Formula  Symmetry  Case  Functional  Remark  Result
BiSbSTe₂  C2/m  atomically thin sheet, 1 layer  DFT-LDA  -  conduction band minimum below the vacuum level 4.54 eV
HfO₂  P4₂/nmc  (100) face, 19.7 Å film  GGA-PBE  -  specific surface energy 1.06 J/m2
WIr₂  Fd3̄m  -  vdW-DF-cx  -  electronic DOS in a window of about ±0.4 eV centered on the Fermi energy 1.137 states/eV per atom
AuIn₂  Fm3̄m  (110) face, 6.9 Å film  GGA-PBEsol  doubtful  electronic DOS in a window of about ±0.2 eV centered on the Fermi energy 0.399 states/eV per atom
TiNbO₄  Cmmm  -  GGA-PBE  -  volume 11.3 Å3/atom
TiN  P6₃/mmc  (101̄0) face, 5.0 Å film  GGA-PBE  doubtful: it includes the strain energy of another functional's geometry  specific surface energy 2.07 J/m2
In  -  (001) film, about 9 Å thick, with Au for the outermost In  GGA-PBEsol  -  E_vac − EF 4.64 eV
LiAg  I4₁/amd  (001) face, 9.1 Å film  PBEsol+D3  doubtful  electronic DOS in a window of about ±0.2 eV centered on the Fermi energy 0.272 states/eV per atom